Simulation summary

According to RPBE//r2SCAN+rVV10, the removal of one surface atom as Pt(g) on Cl-adsorbed Pt(110) (θ = 18.4 Cl/nm², initially adsorbate-free surface) (simulation cell with a 0.87 nm² cross-section parallel to the surface) (remark: not checked against measurements; a rebuilt layer, which a real surface needn't reach; an upper bound) has an E_removal (easiest site found, any ligands from the surface) of 4.77 eV. According to rev-vdW-DF2, Zn_Al in Al₃Ti(110) (Al termination, depth 5.4 Å) (remark: this method missed its lab check on pure metals) has a ΔE_sub (Zn from Zn(s), Al to Al(s)) of 0.49 eV. According to r2SCAN meta-GGA, a Zn atom (bonded to 4 O; 3.62 Å from the defect) at an O vacancy (charge 0; the missing O was bonded to 1 In and 2 Zn; nearest metals Zn at 1.6 Å, Zn at 1.7 Å, In at 1.9 Å, Zn at 3.0 Å and Zn at 3.0 Å) in amorphous In-Ga-Zn oxide (In:Ga:Zn = 1:3:6) (remark: not checked against measurements; a learned potential made the glass; with the core hole its sign may differ) has an initial-state chemical shift of the Zn 1s binding energy from its mean in the defect-free film of 0.01 eV and an initial-state Zn 1s core-level shift (CLS) from the same atom's binding energy in the pristine structure of -0.12 eV. According to r2SCAN+rVV10//rev-vdW-DF2, the decomposition of Ni(CO)₄* to Ni(CO)₃* + CO* on the (110) face of NiAl terminated by both aluminum and nickel and carrying 12.8 Al adatoms per square nanometer (0.94 nm² of surface per periodic cell) (remark: the same calculation in rev-vdW-DF2 missed its lab check on clean surfaces' barriers; the saddle has no imaginary mode on a rigid slab; the surface itself rearranges) has an energy of the activated complex relative to the reactant in the gas phase of -0.16 eV. At the r2SCAN meta-GGA level, lithium diffusion via vacancies in Rh (Fm3̄m) (replacing rhodium, with a rhodium-site vacancy as its partner) (remark: this method missed its lab check on differences between solutes) shows a Q with thermal equilibrium vacancies of 3.48 eV and an Ea for diffusion at constant cv of 1.63 eV. According to r2SCAN + spin-orbit coupling, Cu3Au-type ZrIr₃ (remark: not checked against measurements) has a product of bulk resistivity and electron mean free path, ρ₀λ, for constant mean free path of 8.83 ×10⁻¹⁶ Ω m². At the PBE0-D3(BJ) level, gaseous TaF5(PH3) shows a shortest Ta-F bond in the coordination sphere of the central atom of 1.845 Å, a maximum centre–ligand Ta–F bond distance of 1.879 Å, a r(Ta-P) between the central atom and the ligand of 2.791 Å, an intrinsic atomic orbital charge on the central Ta of 2.14 e and a Bader charge of the central Ta atom of 3.21 e. At the RPBE//rev-vdW-DF2 level, CH₃CH₂OH* + O* → CH₃CH₂O* + OH* on W(110) (remark: not checked against measurements) shows a reaction energy with each species adsorbed separately of 0.04 eV.